Simulation summary

- Al5 W1 in P6322, No. 182, [0001] axis strained uniaxially by +1.6%: DFT (r2SCAN) average Poisson strain -0.290 %
- titanium monoaluminide in P4/nmm, No. 129, [110] axis strained uniaxially by +2%: DFT-PBEsol average Poisson strain -0.752 %
- δ-molybdenum mononitride in P63mc, No. 186, [0001] axis strained uniaxially by +0.5%: DFT-PBE average Poisson strain -0.147 %
- Al3 Ga2 In1 Sb6 in P31m, No. 157, [0001] axis strained uniaxially by -3.6%: DFT-PBE average Poisson strain 0.735 %
- ordered Cd0.5Hg0.5BrI in P-4m2, No. 115, [110] axis strained uniaxially by -1%: PBE+D3(BJ) average Poisson strain 0.471 %
- Al1 Cu1 in R-3m, No. 166, [0001] axis strained uniaxially by +2.4%: DFT-PBEsol average Poisson strain -0.597 %
- h-boron nitride in P63/mmc, No. 194, [1-100] axis strained uniaxially by +1.5%: rVV10 average Poisson strain -0.100 %
- MgCd2PAs in P3m1, +3.6% uniaxial strain along [11-20]: DFT-PBEsol average Poisson strain -1.186 %